Crystal	Space group	System	Functional	Remark	Formation enthalpy [eV]	experiment
In2PAs	P-4m2	P_In (q = 0), 32-atom cell, chemical potentials of the pure elements	RPBE	doubtful: it includes the strain energy of another functional's geometry	2.01	-
monoclinic LiYO2	P21/c	neutral Li-on-Y antisite, 32-atom cell, from the pure elements	GGA-PBE	-	8.41	-
tungsten titanium selenide (WTiSe4)	P-6m2	Va_Se (q = 0) (next to 3 W), 24-atom cell, chemical potentials of the pure elements	GGA-PBE	doubtful: it includes the strain energy of another functional's geometry	3.25	-
BC2N	Pmm2	B_C (q = 0) (next to 2 C and 2 N), 32-atom cell, chemical potentials of the pure elements	GGA-PBE	-	-1.13	-
hafnium zirconium selenide (HfZrSe4)	I-4m2	Va_Zr (q = 0), 30-atom cell, chemical potentials of the pure elements	GGA-PBE	doubtful	5.75	-
Ti2CSn MAX phase	-	H_i (q = 0), 32-atom cell, chemical potentials of the pure elements	LAK	doubtful: it includes the strain energy of another functional's geometry	0.84	-
Nb	-	Va_Nb (q = 0), 32-atom cell, chemical potentials of the pure elements	GGA-PBEsol	doubtful: it includes the strain energy of another functional's geometry	2.90	Nb (Im-3m): vacancy formation energy 2.6 eV (monovacancy formation enthalpy, positron annihilation)
Ga2S2Te	I4_1md	Va_Te (q = 0), 40-atom cell, chemical potentials of the pure elements	r2SCAN+SOC	doubtful: it includes the strain energy of another functional's geometry	2.43	-
LiCu3O2	R-3m	neutral O interstitial, 24-atom cell, from the pure elements	GGA-PBEsol	-	-0.20	-
MoSiC2	P6_3mc	C_i (q = 0), 32-atom cell, chemical potentials of the pure elements	DFT-LDA	doubtful: it includes the strain energy of another functional's geometry	1.86	-
intermetallic NiCu3	Cmmm	Va_Cu (q = 0) (next to 10 Cu and 2 Ni), Cu-rich limit, 32-atom supercell	GGA-PBEsol	-	1.28	-
intermetallic Mg3Pt2Al	Fd-3m	Va_Mg (q = 0), 24-atom cell, chemical potentials of the pure elements	GGA-PBE	doubtful: it includes the strain energy of another functional's geometry	1.91	-
HfMoAs2	Imm2	neutral O interstitial, 36-atom cell, from the pure elements	GGA-PBE	doubtful: it includes the strain energy of another functional's geometry	-1.93	-
magnesium zinc telluride (MgZn4Te5)	Cm	Va_Te (q = 0) (site 4 of 5), 30-atom cell, chemical potentials of the pure elements	GGA-PBEsol	-	2.97	-
Be2YN2Br	P-6m2	neutral Y vacancy, 24-atom cell, from the pure elements	r²SCAN	-	4.69	-
delafossite CuInO2	R-3m	Cu_i (q = 0), (0001) biaxial strain ε = -2%, 28-atom cell, relative to the pure elements	revPBE	doubtful: it includes the strain energy of another functional's geometry	2.44	-
Ru	-	Va_Ru (q = 0), 36-atom cell, chemical potentials of the pure elements	GGA-PBEsol	-	3.06	-
indium manganese oxide (InMnO3)	P6_3/mmc	Va_O (q = 0) (4-fold site), 30-atom cell, chemical potentials of the pure elements	r²SCAN	not the ground state; doubtful: it includes the strain energy of another functional's geometry	4.57	-
SnSi4Ge5	I-4m2	Va_Ge (q = 0) (site 1 of 3), 30-atom cell, chemical potentials of the pure elements	GGA-PBE	-	1.14	-
scandium aluminum nitride (Sc3AlN4)	P-43m	Va_N (q = 0), 32-atom cell, chemical potentials of the pure elements	GGA-PBEsol	doubtful	4.01	-
zirconium titanium oxide (ZrTi3O8)	Cm	H_i (q = 0), 36-atom cell, chemical potentials of the pure elements	SevenNet-0 (machine-learned potential)	-	-0.12	-
cobalt palladium telluride (CoPdTe4)	P2/m	Va_Pd (q = 0), 24-atom cell, chemical potentials of the pure elements	GGA-PBEsol	doubtful: it includes the strain energy of another functional's geometry	1.22	-
magnesium zinc oxide (Mg5ZnO6)	Cmmm	Va_Mg (q = 0) (site 2 of 3), 24-atom cell, chemical potentials of the pure elements	MACE-MPA-0+D3(BJ) (machine-learned potential)	-	7.68	-
Zr2S3Se	P3m1	neutral Se-on-S antisite (site 3 of 3), 54-atom cell, from the pure elements	PET-MAD-S 1.6+D3(BJ) (machine-learned potential)	-	0.50	-